ordered In₀.₆Ga₀.₄Te [I4/mmm], (001)-oriented surface, 15.0-Å-thick slab | PET-OMat-S (machine-learned potential) | surface energy σ: 0.14 J/m²